Calculated properties

mercury chloride HgCl2 [P3m1, no. 156], using the HgBr2 cell parameters | HSE06 | calculated smallest valence-to-conduction band gap at the same k-point: 3.332 eV; vs measured: unstrained HgCl2 (Pnma): band gap = 4.4 eV